Simulation summary

When monoclinic Li2SbCO7P (P2_1/m, No. 11) is calculated with r2SCAN meta-GGA, the magnitude of e²qQ/h at the Sb site is 371 MHz, the highest zero-field quadrupole resonance frequency of the Sb nuclei is 111 MHz, the principal EFG component Vzz at the C site is 2.96 ×10²¹ V/m², the EFG asymmetry parameter η at the C site is 0.54, the principal EFG component Vzz at the P site is -2.91 ×10²¹ V/m² and the EFG asymmetry parameter η at the P site is 0.13.
We ran r2SCAN meta-GGA on orthorhombic GaCuNiCa2 (Imm2, No. 44) and found that its magnitude of e²qQ/h at the Ni site is 8.34 MHz, its highest zero-field quadrupole resonance frequency of the Ni nuclei is 4.69 MHz, its principal EFG component Vzz at the Cu site is 6.03 ×10²¹ V/m², its EFG asymmetry parameter η at the Cu site is 0.87, its magnitude of e²qQ/h at the Cu site is 32.1 MHz and its highest zero-field quadrupole resonance frequency of the Cu nuclei is 18.0 MHz.
When cubic Mg2BiO4 (Fd-3m, No. 227) is calculated with r2SCAN meta-GGA, the magnitude of e²qQ/h at the O site is 5.94 MHz and the highest zero-field quadrupole resonance frequency of the O nuclei is 1.78 MHz.
When triclinic InZr3N (P-1, No. 2) is calculated with r2SCAN meta-GGA, the magnitude of e²qQ/h at the N site is 0.197 MHz and the highest zero-field quadrupole resonance frequency of the N nuclei is 0.172 MHz.
When rhombohedral Tc3AlO12 (R3c, No. 161) is calculated with r2SCAN meta-GGA, the magnitude of e²qQ/h at the Tc site is 15.1 MHz and the highest zero-field quadrupole resonance frequency of the Tc nuclei is 2.51 MHz.
When orthorhombic lithium metatantalate (Pnma, No. 62) is calculated with r2SCAN meta-GGA, the magnitude of e²qQ/h at the Ta site is 3006 MHz and the highest zero-field quadrupole resonance frequency of the Ta nuclei is 592 MHz.
When La2Ag6Zn3 (P-62m) is calculated with r2SCAN meta-GGA, the magnitude of e²qQ/h at the Zn site is 11.5 MHz and the highest zero-field quadrupole resonance frequency of the Zn nuclei is 3.39 MHz.
We ran r2SCAN meta-GGA on tetragonal SrBa2B18 (P4/mmm, No. 123) and found that its magnitude of e²qQ/h at the Sr site is 0.302 MHz and its highest zero-field quadrupole resonance frequency of the Sr nuclei is 0.050 MHz.